Computed values

CsTlIn2Cl4 [P2/m] was studied in HSE12 (remark: doubtful), where its conduction-band effective mass equals 0.42 m_e.